DFT results

Within r2SCAN+rVV10, HF/In2O3(111) (bixbyite phase, coverage 10.1 nm⁻², clean starting surface) (1.78 nm² surface cell) (remark: a rebuilt layer, which a real surface needn't reach; from a provisional projection) is found to have a bond-averaged F-In ICOHP for added F atoms with In coordination number 1 of -4.58 eV and a ⟨ICOBI⟩(F–In), added F, CN_In = 1 of 0.45.